ωB97M-V/SMD//B3LYP-D4 run on aqueous cleavage of the Si-O bond of Si(NH2)2(OH)-OSiH3 (a cluster model of silicon oxynitride) by HO2⁻ (keeping its O-O bond), 3 additional explicit H₂O, etchant at 1 mol L⁻¹, alternative pathway (associative) rather than the lowest found (remark: this method missed its lab check) finished: activation free energy at 25 °C (largest rise from the reactants or any earlier minimum) = 62.1 kJ mol⁻¹
ωB97M-V/C-PCM//B3LYP-D4 run on the aqueous cleavage of the Si-O bond of Si(OSiH3)2F-OSiH3 (a cluster model of SiO2) by acetic acid, 3 further explicit waters, etchant at 1 mol/L, an alternative to the lowest path found, associative path (remark: this method missed its lab check) finished: activation free energy at 25 °C (largest rise from the reactants or any earlier minimum) = 80.9 kJ mol⁻¹
ωB97M-V/SMD//B3LYP-D4 run on reaction of H3PO4 with Zr(OH)3–OZr(OH)3 (model compound for ZrO2) that cleaves the Zr–O linkage in aqueous solution, 3 extra explicit H2O, [etchant] = 1 M, incoming ligand coordinates to the metal first (remark: this method missed its lab check; the metal has fewer neighbors than in many solids, so may react far more easily than its film; the metal may hold too few waters; ωB97M-V's barriers on metals are below measured ones; forms with a further bridge, which can be much lower, were left out) finished: largest free energy barrier at 25 °C measured from the reactants or any preceding on- or off-pathway minimum = 54.5 kJ mol⁻¹, base-10 logarithm of the per-bond Eyring rate in s⁻¹ at 25 °C and an etchant concentration of 1 mol L⁻¹ = 3.2
LC-ωPBE-D3(BJ)/SMD//B3LYP-D4 run on Si(OH)3-GeH3 + OH⁻ + N(CH3)4⁺ reaction (aqueous, Si-Ge cleavage, SiGe cluster model), microsolvated by 3 additional H2O, c(preassociated etchant) = 1 mol/L, associative path (remark: this method missed its lab check; ωB97M-V's barriers for Ge and SiGe are far above those from measured etch rates) finished: activation free energy at 25 °C (largest rise from the reactants or any earlier minimum) = 57.6 kJ mol⁻¹, per-bond log10 TST rate (rate in s⁻¹) for 1 M preassociated etchant at T = 25 °C = 2.7
PBE0-D3(BJ)/SMD//B3LYP-D4 run on aqueous-phase acidic Si–F hydrolysis with H3O⁺ in a Si(SiH3)3–F cluster representing silicon after halogen etching, with 4 extra explicit water molecules and 1 M etchant, via a direct route with no adduct, other than the lowest route identified (remark: this method missed its lab check; probably too high, as the hydronium must stay beside the bond) finished: activation free energy at 25 °C (largest rise from the reactants or any earlier minimum) = 74.7 kJ mol⁻¹
PBE0-D3(BJ)/SMD//B3LYP-D4 run on Ge–Si bond oxidation reaction between GeH3-SiH3 (cluster representation of SiGe) and the aqueous H2O2/HF system, 3 further explicit H2O molecules, [etchant] 1 M, preassociated, alternative path, one-step oxidation pathway (remark: this method missed its lab check; ωB97M-V's barriers for Ge and SiGe are far above those from measured etch rates) finished: activation free energy at 25 °C (largest rise from the reactants or any earlier minimum) = 114.1 kJ mol⁻¹
ωB97M-V/SMD//B3LYP-D4 run on Si(SiH3)3-SiH3 + CH3CO3H + HF in water, oxidation at the Si-Si bond (cluster model of silicon), 3 further explicit H2O molecules, [etchant] 1 M, preassociated, alternative path, one-step oxidation pathway (remark: this method missed its lab check; a structure keeps a stray imaginary mode) finished: activation free energy at 25 °C (largest rise from the reactants or any earlier minimum) = 116.8 kJ mol⁻¹
ωB97M-V/C-PCM//B3LYP-D4 run on aqueous-phase H2SO5 oxidation of the SiH(SiH3)(OH)-SiH3 cluster model of Si at its Si-Si bond, multi-step oxidation pathway, 3 extra explicit waters, 1 mol L⁻¹ pre-associated etchant (remark: this method missed its lab check; probably too high, as this functional overestimates saddles with a long O-O bond) finished: activation free energy at 25 °C (largest rise from the reactants or any earlier minimum) = 100.5 kJ mol⁻¹, per-bond log10 TST rate (rate in s⁻¹) for 1 M preassociated etchant at T = 25 °C = -4.8
PBE0-D3(BJ)/SMD//B3LYP-D4 run on Si(OH)3–OSi(OH)2F + H3O⁺(aq) (Si–O acid hydrolysis, SiO2 cluster model), 3 additional explicit H₂O, etchant at 1 mol L⁻¹, alternative pathway (associative) rather than the lowest found (remark: this method missed its lab check; probably too high, as the hydronium must stay beside the bond) finished: activation free energy at 25 °C (largest rise from the reactants or any earlier minimum) = 100.4 kJ mol⁻¹
LC-ωPBE-D3(BJ)/SMD//B3LYP-D4 run on Ge–Si bond oxidation reaction between GeH(SiH3)(OH)-SiH3 (cluster representation of SiGe) and the aqueous H2O2/NH3 system, multi-step oxidation pathway, 3 extra explicit waters, 1 mol L⁻¹ pre-associated etchant (remark: this method missed its lab check; ωB97M-V's barriers for Ge and SiGe are far above those from measured etch rates) finished: activation free energy at 25 °C (largest rise from the reactants or any earlier minimum) = 97.6 kJ mol⁻¹, per-bond log10 TST rate (rate in s⁻¹) for 1 M preassociated etchant at T = 25 °C = -4.3
ωB97M-V/SMD//B3LYP-D4 run on reaction of HF with Si(GeH3)(OH)2–GeH3 (model compound for SiGe) that cleaves the Si–Ge linkage in aqueous solution, microsolvated by 2 extra waters, 1 mol/L etchant, associative route (remark: this method missed its lab check; ωB97M-V's barriers for Ge and SiGe are far above those from measured etch rates) finished: activation free energy at 25 °C (largest rise from the reactants or any earlier minimum) = 63.9 kJ mol⁻¹, base-10 logarithm of the per-bond Eyring rate in s⁻¹ at 25 °C and an etchant concentration of 1 mol L⁻¹ = 1.6, log10 of the dilute-limit bimolecular TST rate constant per bond in M⁻¹ s⁻¹ at 25 °C = 1.6
ωB97M-V/SMD//B3LYP-D4 run on aqueous cleavage of the Ge-Ge bond of Ge(OGeH3)(GeH3)2-GeH3 (a cluster model of germanium under its native oxide) by water, alternative direct route with no adduct rather than the lowest route found, in neat water with 3 additional explicit waters (remark: this method missed its lab check; ωB97M-V's barriers for Ge and SiGe are far above those from measured etch rates) finished: activation free energy at 25 °C (largest rise from the reactants or any earlier minimum) = 145.0 kJ mol⁻¹
LC-ωPBE-D3(BJ)/SMD//B3LYP-D4 run on NH3-assisted hydrolysis of the Si–N bond in the silicon nitride cluster model Si(NH2)2F-N(SiH3)2 in aqueous solution, 3 additional explicit H₂O, etchant at 1 mol L⁻¹, alternative pathway (associative) rather than the lowest found (remark: this method missed its lab check; ωB97M-V's Si-N barriers are far below those from measured etch rates) finished: activation free energy at 25 °C (largest rise from the reactants or any earlier minimum) = 80.8 kJ mol⁻¹
LC-ωPBE-D3(BJ)/SMD//B3LYP-D4 run on aqueous scission of the Si-Si bond in Si(OH)F-Si by water, assisted by NH3, on the edge of a 10-atom silicon cage terminated with H, a cluster model of Si (100), microsolvated by 3 extra waters, 1 mol/L etchant, associative route (remark: this method missed its lab check) finished: activation free energy at 25 °C (largest rise from the reactants or any earlier minimum) = 47.8 kJ mol⁻¹, base-10 logarithm of the per-bond Eyring rate in s⁻¹ at 25 °C and an etchant concentration of 1 mol L⁻¹ = 4.4
PBE0-D3(BJ)/SMD//B3LYP-D4 run on the aqueous cleavage of the Si-C bond of SiF3-CH=CH2 (a cluster model of a low-k film, as made or after a plasma) by F⁻, 3 further explicit waters, etchant at 1 mol/L, an alternative to the lowest path found, associative path (remark: this method missed its lab check; rough, as a constrained structure stands in for a saddle) finished: activation free energy at 25 °C (largest rise from the reactants or any earlier minimum) = 110.4 kJ mol⁻¹
ωB97M-V/SMD//B3LYP-D4 run on the aqueous cleavage of the Sn-N bond of SnF3-NHSn(OH)3 (a cluster model of the oxidised surface of a nitride of Sn) by H2O2 (keeping its O-O bond), 3 further explicit waters, etchant at 1 mol/L, a path on which the metal first binds the new group (remark: this method missed its lab check; the metal has fewer neighbors than in many solids, so may react far more easily than its film; the metal may hold too few waters; ωB97M-V's barriers on metals are below measured ones; forms with a further bridge, which can be much lower, were left out) finished: activation free energy at 25 °C (largest rise from the reactants or any earlier minimum) = 81.8 kJ mol⁻¹, base-10 logarithm of the per-bond Eyring rate in s⁻¹ at 25 °C and an etchant concentration of 1 mol L⁻¹ = -1.5
LC-ωPBE-D3(BJ)/SMD//B3LYP-D4 run on the aqueous cleavage of the Si-O bond of Si(OSiH3)F2-OSiH3 (a cluster model of SiO2) by HF2⁻, no further explicit waters, etchant at 1 mol/L, associative path (remark: this method missed its lab check; with so few waters the barrier may be far off) finished: activation free energy at 25 °C (largest rise from the reactants or any earlier minimum) = 66.8 kJ mol⁻¹, base-10 logarithm of the per-bond Eyring rate in s⁻¹ at 25 °C and an etchant concentration of 1 mol L⁻¹ = 1.1
ωB97M-V/C-PCM//B3LYP-D4 run on the aqueous cleavage of the Sn-O bond of Sn(OH)F2-OSn(OH)3 (a cluster model of SnO2) by F⁻, 3 further explicit waters, etchant at 1 mol/L, a path on which the metal first binds the new group (remark: this method missed its lab check; the metal has fewer neighbors than in many solids, so may react far more easily than its film; the metal may hold too few waters; ωB97M-V's barriers on metals are below measured ones; forms with a further bridge, which can be much lower, were left out) finished: activation free energy at 25 °C (largest rise from the reactants or any earlier minimum) = 71.6 kJ mol⁻¹, base-10 logarithm of the per-bond Eyring rate in s⁻¹ at 25 °C and an etchant concentration of 1 mol L⁻¹ = 0.3
LC-ωPBE-D3(BJ)/SMD//B3LYP-D4 run on Zn-Se bond oxidation in an aqueous medium with Br2 as the oxidizing agent (ZnSe represented by a Zn(OH)(H2O)2-SeH cluster), 3 additional explicit water molecules, 1 M etchant, stepwise oxidation (remark: this method missed its lab check; the metal has fewer neighbors than in many solids, so may react far more easily than its film; the metal may hold too few waters; ωB97M-V's barriers on metals are below measured ones) finished: activation free energy at 25 °C (largest rise from the reactants or any earlier minimum) = 8.4 kJ mol⁻¹, base-10 logarithm of the per-bond Eyring rate in s⁻¹ at 25 °C and an etchant concentration of 1 mol L⁻¹ = 11.3
ωB97M-V/SMD//B3LYP-D4 run on H2O2-driven scission of the Hf–O bond of Hf(OH)3–OY(OH)2(H2O), a cluster model of doped or mixed HfO2, in aqueous solution without O–O scission, +3 explicit H₂O, c(etchant) = 1 mol/L, metal first coordinates the entering group, alternative to the most favorable path found (remark: this method missed its lab check; the metal has fewer neighbors than in many solids, so may react far more easily than its film; the metal may hold too few waters; ωB97M-V's barriers on metals are below measured ones; forms with a further bridge, which can be much lower, were left out) finished: activation free energy at 25 °C (largest rise from the reactants or any earlier minimum) = 66.5 kJ mol⁻¹
ωB97M-V/C-PCM//B3LYP-D4 run on aqueous cleavage of the Si-C bond of SiH-CH2 at a corner of the cage Si4(CH2)6, whose other corners bear H (a cluster model of SiC) by HF, microsolvated with 3 more H2O, 1 mol/L etchant, alternative to the lowest pathway located, D mechanism (remark: this method missed its lab check) finished: activation free energy at 25 °C (largest rise from the reactants or any earlier minimum) = 204.1 kJ mol⁻¹
DLPNO-CCSD(T)/CBS//B3LYP-D4 plus ωB97M-V/SMD solvation run on the aqueous cleavage of the Si-Ge bond of SiH2(GeH3)-GeH3 (a cluster model of SiGe) by HF, no further explicit waters, etchant at 1 mol/L, direct path with no adduct (remark: this method missed its lab check; ωB97M-V's barriers for Ge and SiGe are far above those from measured etch rates) finished: activation free energy at 25 °C (largest rise from the reactants or any earlier minimum) = 202.6 kJ mol⁻¹, base-10 logarithm of the per-bond Eyring rate in s⁻¹ at 25 °C and an etchant concentration of 1 mol L⁻¹ = -22.7
ωB97M-V/C-PCM//B3LYP-D4 run on the aqueous cleavage of the B-O bond of B(OH)F-OSi(OH)3 (a cluster model of borosilicate glass) by H2PO4⁻, 3 further explicit waters, etchant at 1 mol/L, an alternative to the lowest path found, associative path (remark: this method missed its lab check; rough, as a constrained structure stands in for a saddle) finished: activation free energy at 25 °C (largest rise from the reactants or any earlier minimum) = 49.5 kJ mol⁻¹
ωB97M-V/C-PCM//B3LYP-D4 run on aqueous-phase reaction of OH⁻ with Si(SiH3)(OH)2-SiH3 (Si cluster model) that breaks the Si-Si bond, microsolvated by 6 extra waters, 1 mol/L etchant, associative route (remark: this method missed its lab check) finished: activation free energy at 25 °C (largest rise from the reactants or any earlier minimum) = 52.9 kJ mol⁻¹, base-10 logarithm of the per-bond Eyring rate in s⁻¹ at 25 °C and an etchant concentration of 1 mol L⁻¹ = 3.5
ωB97M-V/C-PCM//B3LYP-D4 run on aqueous cleavage of the Si-C bond of Si(OH)3-CH2F (a cluster model of a low-k film, as made or after a plasma) by water, associative reaction in pure water with 3 more waters included explicitly, alternative to the lowest route found (remark: this method missed its lab check) finished: activation free energy at 25 °C (largest rise from the reactants or any earlier minimum) = 181.7 kJ mol⁻¹
PBE0-D3(BJ)/SMD//B3LYP-D4 run on neutral Si–O bond hydrolysis in Si(OSiH3)(OH)2–OSiH3 (SiO2 cluster model) in water, associative mechanism, in pure water, 6 extra water molecules treated explicitly (remark: this method missed its lab check) finished: activation free energy at 25 °C (largest rise from the reactants or any earlier minimum) = 73.4 kJ mol⁻¹, log10 of the reaction rate per bond in 1/s from the Eyring equation for pure water at 25 °C = -0.1
LC-ωPBE-D3(BJ)/SMD//B3LYP-D4 run on Zr-O bond breaking by H2O2(aq), without O-O scission, in ZrO2 modeled as a Zr(OH)3-OZr(OH)3 cluster, +3 explicit H₂O, c(etchant) = 1 mol/L, metal first coordinates the entering group, alternative to the most favorable path found (remark: this method missed its lab check; the metal has fewer neighbors than in many solids, so may react far more easily than its film; the metal may hold too few waters; ωB97M-V's barriers on metals are below measured ones; forms with a further bridge, which can be much lower, were left out) finished: activation free energy at 25 °C (largest rise from the reactants or any earlier minimum) = 58.2 kJ mol⁻¹
PBE0-D3(BJ)/SMD//B3LYP-D4 run on oxalic-acid-induced rupture of the Zr-O linkage in the Zr(OH)3-OZr(OH)3 cluster (a model of ZrO2) in aqueous solution, 3 extra explicit H2O, [etchant] = 1 M, incoming ligand coordinates to the metal first (remark: this method missed its lab check; the metal has fewer neighbors than in many solids, so may react far more easily than its film; the metal may hold too few waters; ωB97M-V's barriers on metals are below measured ones; forms with a further bridge, which can be much lower, were left out) finished: largest free energy barrier at 25 °C measured from the reactants or any preceding on- or off-pathway minimum = 48.9 kJ mol⁻¹, base-10 logarithm of the per-bond Eyring rate in s⁻¹ at 25 °C and an etchant concentration of 1 mol L⁻¹ = 4.2
ωB97M-V/SMD//B3LYP-D4 run on Ge–Ge bond scission by HF2⁻ in water for the germanium model cluster Ge(GeH3)(OH)2–GeH3, microsolvated by 4 extra waters, 1 mol/L etchant, associative route (remark: this method missed its lab check; ωB97M-V's barriers for Ge and SiGe are far above those from measured etch rates) finished: activation free energy at 25 °C (largest rise from the reactants or any earlier minimum) = 118.1 kJ mol⁻¹, base-10 logarithm of the per-bond Eyring rate in s⁻¹ at 25 °C and an etchant concentration of 1 mol L⁻¹ = -7.9, log10 of the dilute-limit bimolecular TST rate constant per bond in M⁻¹ s⁻¹ at 25 °C = -7.9
LC-ωPBE-D3(BJ)/SMD//B3LYP-D4 run on aqueous oxidation of the Si-Sb bond of Si(OH)3-SbH2 (a cluster model of antimony-doped silicon) by H2O2, 3 additional explicit water molecules, 1 M etchant, stepwise oxidation (remark: this method missed its lab check) finished: activation free energy at 25 °C (largest rise from the reactants or any earlier minimum) = 120.3 kJ mol⁻¹, base-10 logarithm of the per-bond Eyring rate in s⁻¹ at 25 °C and an etchant concentration of 1 mol L⁻¹ = -8.3
DLPNO-CCSD(T)/CBS//B3LYP-D4 plus ωB97M-V/SMD solvation run on aqueous-phase scission of the Si-O linkage by OH⁻ in the Si(CH3)(OH)2-OSiH3 cluster representing an organosilicate low-κ dielectric, 1 extra explicit H2O, 1 M etchant, associative mechanism (remark: this method missed its lab check; with so few waters the barrier may be far off) finished: activation free energy at 25 °C (largest rise from the reactants or any earlier minimum) = 56.0 kJ mol⁻¹, base-10 logarithm of the per-bond Eyring rate in s⁻¹ at 25 °C and an etchant concentration of 1 mol L⁻¹ = 3.0
LC-ωPBE-D3(BJ)/SMD//B3LYP-D4 run on the aqueous cleavage of the Ge-Si bond of GeH2(OH)-SiH3 (a cluster model of SiGe) by NH2O⁻, 3 further explicit waters, etchant at 1 mol/L, associative path (remark: this method missed its lab check; ωB97M-V's barriers for Ge and SiGe are far above those from measured etch rates) finished: activation free energy at 25 °C (largest rise from the reactants or any earlier minimum) = 97.2 kJ mol⁻¹, base-10 logarithm of the per-bond Eyring rate in s⁻¹ at 25 °C and an etchant concentration of 1 mol L⁻¹ = -4.2